Calculated properties

Formula, System, Method, Remark, Result
T-phase (P42/nmc) ZrO2 (100) film with 8 layers of metal ions and vacuum on both sides, "indices defined for lattice constants 3.6, 3.6, 5.2 Å, nothing adsorbed", r2SCAN+rVV10, "not checked against measurements; the film left that phase as it relaxed, and what it became depends on the search", slab energy in excess of the bulk crystal divided by the total area of both surfaces 1.582 J/m2; E_rel (reference: bulk monoclinic P21/c) 522.7 meV per cation; unsigned vacuum potential jump ΔV_vac between opposite faces 0.00 eV
"substrate-free Hf0.5Zr0.5O2 film with a thickness of 8 cation layers, cut parallel to the (101) plane of the polar Pca21 crystal", "P ∥ c, alternating Hf/Zr planes, 1×2 cell, 1 OH⁻ (+ face) and 1 H⁺ (− face) adsorbed per 74 Å²", one-shot HSE06 on r2SCAN+rVV10 orbitals and geometries, not checked against measurements; includes the effect of the field from its faces' net charge, "slab energy in excess of the bulk crystal and free H2O at 0 K, divided by the total area of both surfaces 1.437 J/m2; ΔE vs. bulk m-phase (P21/c) and free H2O at 0 K 478.9 meV per cation; E_ads per charge pair put on the faces of the bare film by taking up H2O (negative if favourable) -3.359 eV"
"substrate-free HfO2 film with a thickness of 8 cation layers, cut parallel to the (011) plane of the polar Pca21 crystal", "polar axis along c, each face with 1 × (2 N substituted for 3 O) per 37 Å² surface cell", r2SCAN on r2SCAN+rVV10 geometries, not checked against measurements; includes the effect of the field from its faces' net charge, "surface excess energy per unit area, averaged over the top and bottom surfaces and referenced to the crystal and free NH3 and H2O at 0 K 3.760 J/m2; total energy referenced to the monoclinic (P21/c) bulk crystal and isolated NH3 and H2O at T = 0 K 1151.1 meV per cation"
(001)-cut slab of θ-Al2O3 (C2/m) with 2 cationic layers and vacuum on both sides, "indices defined for lattice constants 11.8, 2.9, 5.6 Å, nothing adsorbed", LDA on r2SCAN+rVV10 geometries, "not checked against measurements; the film left that phase as it relaxed, and what it became depends on the search", "slab energy in excess of the bulk crystal divided by the total area of both surfaces 1.359 J/m2; energy relative to the bulk α (corundum, R-3c) phase 852.5 meV per cation; unsigned vacuum potential jump ΔV_vac between opposite faces 0.00 eV"
"wurtzite AlN (0001) slab model (space group P63mc, 5 cation layers, no substrate)", "bare, faces named by its polarization as cut", PBEsol on r2SCAN+rVV10 geometries, "not checked against measurements; the film left that phase as it relaxed, and what it became depends on the search", slab energy in excess of the bulk crystal divided by the total area of both surfaces 2.662 J/m2; total energy with respect to the bulk wurtzite structure (space group P63mc) 553.8 meV per cation; ΔE_vac (P+ surface minus P− surface) -0.04 eV